Crystal	System	Theory	Remark	Core-level Ga 2p binding-energy shift (relative to its element's mean in the defect-free film) [eV]
amorphous gallium zinc oxide with an atomic Ga:Zn ratio of 1:2	Ga atom (with a share of the trapped electrons; neighbours O at 1.82, 2.00 and 2.01 Å; H at 2.18 Å; nearest metal Ga at 2.46 Å; 1.61 Å from the defect) at an O vacancy holding one H (charge -1; as H on metal; the missing O was bonded to 2 Ga and 1 Zn; nearest metals Ga at 1.6 Å, Ga at 1.7 Å, Zn at 2.1 Å, Zn at 2.6 Å and Zn at 3.5 Å)	HSE06 ΔSCF on r2SCAN geometries	not checked against measurements; a learned potential made the glass; metals trap two of the electrons, and in HSE06 such forms are almost never as stable as charge +1; without the cell's charged background, about 0.2 eV higher per unit of positive charge	-0.22